DFT results

gaseous SiHBrI, name: bromoiodosilyl radical | ωB97X-D3(BJ) | Hirshfeld atomic spin population of bromine: 0.12 | Hirshfeld atomic spin population of iodine: 0.15